Calculated properties

Task: estimate the r2SCAN meta-GGA result for Ba4 Ge3 Si1 in Cm, monoclinic (+1.6% uniaxial strain along [010], other dimensions held).
Answer: density of states within about 0.2 eV of the Fermi level 0.276 states/eV per atom, energy relative to the unstrained cell 1.523 meV/atom and uniaxial stress, positive in tension 0.926 GPa